Simulation summary

elementary step Hf(NH3)I3* → Hf(NH3)I2* + I* at the Hf/N-terminated (100) surface of HfN
functional: optB88-vdW//rev-vdW-DF2
remark: this method puts whole depositions too far uphill
reaction energy (each species adsorbed separately): 0.05 eV

the reaction CCHCCCHCHCC* → CHCCCHCHCC* + C* on Rh(100)
functional: optB88-vdW//rev-vdW-DF2
remark: not checked against measurements
reaction energy (each species adsorbed separately): -0.48 eV

reaction CH3NH2* → CH3* + NH2* on Al-terminated D0₂₃-ZrAl3(110)
functional: optB88-vdW//rev-vdW-DF2
remark: not checked against measurements
reaction energy (each species adsorbed separately): -1.21 eV

amorphous SiO2 with a surface OH concentration of 4.1 per nm², reaction O-H* + O-Fe(C5H5)* → (O)2Fe* + CpH (later ligand exchange; following O-H* + FeCp2 → O-Fe(C5H5)* + CpH; the grafted Fe is bonded to one O and one OH of the surface), 1.45 nm² cell
functional: HSE06-D3(BJ)//r2SCAN+rVV10
remark: not checked against measurements; its electronic state is in doubt; may be largely strain; one patch of a glass that a learned potential made
reaction energy (to the separated products): 0.96 eV

reaction Al(acac)(CH3)2* → Al(acac)(CH3)* + CH3* on Al/Ru-terminated RuAl(110), acac: acetylacetonate
functional: r2SCAN+rVV10//rev-vdW-DF2
remark: this method puts whole depositions too far uphill; the slab's lower magnetic state isn't used
reaction energy (each species adsorbed separately): -0.30 eV

the reaction AlH(dmap)* → Al(dmap)* + H* on Al/Cu-terminated θ-CuAl2(101), dmap: 1-dimethylamino-2-propoxide
functional: RPBE//rev-vdW-DF2
remark: this method puts whole depositions too far uphill
reaction energy (each species adsorbed separately): -0.12 eV

reaction HCHO* → CH2* + O* on Ir(111) precovered with 1.9 hfac per nm², 1.61 nm² cell, hfac: hexafluoroacetylacetonate
functional: optB88-vdW//rev-vdW-DF2
remark: not checked against measurements
reaction energy (each species adsorbed separately): -0.04 eV

glassy GeS2, reaction S-S + CH3OH → S-OCH3 + H-S of one molecule with one S-S bond, at one 2.06 Å bond picked for a low transition state, with the attacked S bonded to 1 S and 1 Ge, and the leaving S to 1 S and 1 Ge at an angle of 100° to the bond
functional: r2SCAN on r2SCAN+rVV10 geometries
remark: the same calculation in r2SCAN+rVV10 missed its lab check on reaction energies; a learned potential made the glass; other bonds change too
reaction energy (from the free gas and the empty glass, negative if favourable): 1.48 eV

4H-SiC(000-1), with one F on each top C atom, etch step (*Si)3CF + F(g) → (*Si)2CF2 + *Si• (F• breaking the C-Si back bond, from the C side), 0.98 nm² cell
functional: r2SCAN+rVV10
remark: not checked against measurements; a ligand bridges two atoms, which the equation doesn't show; on the hexagonally stacked one of this polytype's two terraces
reaction energy (from the separated reactants to the product): -0.30 eV

H/Ge(111) at a coverage of one H on every top-layer Ge atom, etch step (*Ge)GeF3 + HF(g) + H2O(g) → *GeH + GeF4(g) + H2O(g) (HF breaking the last Ge-Ge back bond, with H2O as the proton's relay; once the site has reacted with 2 HF), 1.25 nm² cell
functional: RPBE//r2SCAN+rVV10
remark: not checked against measurements; may include the relief of strain in an etched pit; other bonds change too
reaction energy (from the separated reactants to the adsorbed products, before desorption): 0.85 eV

bond scission in SiH3CH3* to give CH3* and SiH3* on Si-terminated TaSi2(10-12) with a pre-existing I adlayer of 6.5 atoms per nm², 1.53 nm² cell
functional: RPBE//rev-vdW-DF2
remark: not checked against measurements; the surface itself rearranges; an adsorbed state may be short-lived; the layer rearranges into a higher form than its reference, and a lower one may exist; the search may have missed a lower arrangement of the layer
reaction energy (each species adsorbed separately): 2.48 eV

reaction AlCpCl* → AlCl* + (Cp)* on Al-terminated NiAl(100)
functional: RPBE//rev-vdW-DF2
remark: this method puts whole depositions too far uphill; an adsorbate's ring lies on the surface, and has nearly left its metal
reaction energy (each species adsorbed separately): -1.21 eV

reaction Al(Me-amd)I* → Al(Me-amd)* + I* on Al-terminated Ni2Al3(10-11), Me-amd: N,N'-dimethylacetamidinate
functional: rev-vdW-DF2
remark: this method puts whole depositions too far uphill
reaction energy (each species adsorbed separately): 0.02 eV

otherwise clean Si(001)-(2×1) with all first-layer atoms being Ge, reaction SiHCl2* → SiHCl* + Cl* (decomposition of an adsorbed fragment; the group's Cl moves to a surface Ge atom that is three or more bonds from its site, and its Si atom bonds to a surface Ge atom that is two bonds from its site) at the two atoms of one dimer (Ge-SiHCl2 and Ge-H), 2.36 nm² cell
functional: RPBE//r2SCAN+rVV10
remark: not checked against measurements; the reference surface relaxed to a lower form
reaction energy: 0.44 eV
reaction energy (to the product, at the best site found): -0.01 eV

hydroxylated α-Al2O3(0001) with 15.3 bridging OH per nm², reaction O-H* + (O)2SiH(NMe2)* → (O)3SiH* + HNMe2 (later ligand exchange; following O-H* + SiH(NMe2)3 → O-SiH(NMe2)2* + HNMe2 and then O-H* + O-SiH(NMe2)2* → (O)2SiH(NMe2)* + HNMe2; the grafted Si is bonded to two O of the surface), 1.37 nm² cell
functional: HSE06-D3(BJ)//r2SCAN+rVV10
remark: not checked against measurements
reaction energy (to the separated products): 0.50 eV

CHCCHCHO(ads) → CHCHCCH(ads) + O(ads) on the Pt(111) surface
functional: RPBE//rev-vdW-DF2
remark: not checked against measurements
reaction energy (each species adsorbed separately): 0.63 eV